Simulation summary

BaNiTe₂O₈ [R3̄, no. 148], spins up-up-down by GGA-PBEsol => total magnetic moment per atom 0.06 μB/atom
VInSbF6 [P3], spins up-up-down by MS1 => total magnetic moment per atom 0.11 μB/atom
MnZn₃Pt₁₂ [Im3̄m, no. 229] by WC => total magnetic moment per atom 0.25 μB/atom
Co3CuNi4 [Cm], +3% biaxial strain in the (001) plane, other dimensions held by r²SCAN => total magnetic moment per atom 1.08 μB/atom
CrTi₂NbN₄ [Cm, no. 8], spins 120° spiral by GGA-PBEsol => total magnetic moment per atom 0.00 μB/atom
La₂CrAlO₆ [P4/mmm, no. 123], on the lattice of Ac2CrAlO6 by AM05 => total magnetic moment per atom 0.30 μB/atom
ZnIrF₆ [R3̄, no. 148] by r²SCAN => total magnetic moment per atom 0.12 μB/atom
GdRu₂GeC [Cmcm, no. 63] by GGA-PBEsol => total magnetic moment per atom 1.41 μB/atom
FePtNi3 [Cmcm] by r²SCAN => total magnetic moment per atom 1.12 μB/atom
Mg₂Fe₁₀As₃P [C2, no. 5] by HSEsol => total magnetic moment per atom 1.61 μB/atom
ScNiCr₂O₆ [R3, no. 146] by BLYP (remark: not the ground state) => total magnetic moment per atom 0.56 μB/atom
MnPtAl [P6₃/mmc, no. 194] by LDA => total magnetic moment per atom 1.12 μB/atom
ZrV₃Se₈ [R3̄m, no. 166] by rev-vdW-DF2 => total magnetic moment per atom 0.23 μB/atom
Mn₃CoNi₄ [P4/mmm, no. 123], -1.5% biaxial strain in the (001) plane by GGA-PBEsol => total magnetic moment per atom 0.88 μB/atom
Co4Au5In [P4/mmm], on the lattice of Co4Pt5In by HSE (remark: doubtful: it relaxed to a cell whose proportions differ from the given one's by over 8%) => total magnetic moment per atom 0.90 μB/atom
Ba2MnGa2O6 [R-3m], at 5 GPa by PBEsol+SOC => total magnetic moment per atom 0.27 μB/atom
FeRhPdMn [I4̄m2, no. 119], at 3 GPa by r²SCAN-L => total magnetic moment per atom 0.07 μB/atom
Sr₂FeZnO₆ [Fm3̄m, no. 225] by SCAN => total magnetic moment per atom 0.40 μB/atom
Mg₃CuO₄ [Cmmm, no. 65] by HISS => total magnetic moment per atom 0.12 μB/atom
MgMnBr₆ [P312, no. 149] by GGA-PBEsol => total magnetic moment per atom 0.38 μB/atom
K₂MoOCl₅ [I4mm, no. 107], -3% uniaxial strain along [100], other dimensions held by GGA-PBEsol => total magnetic moment per atom 0.11 μB/atom
VSe [P6₃/mmc, no. 194], +2.4% uniaxial strain along [1-100] by TM (remark: not the ground state) => total magnetic moment per atom 1.38 μB/atom
Nb₈AlCo₃Mo₄ [Pm3̄m, no. 221] by r²SCAN => total magnetic moment per atom 0.22 μB/atom
AgNi2VS4 [P-42m], +2% biaxial strain in the (001) plane, other dimensions held by LDA (remark: doubtful: the smearing may have much effect on the result) => total magnetic moment per atom 0.00 μB/atom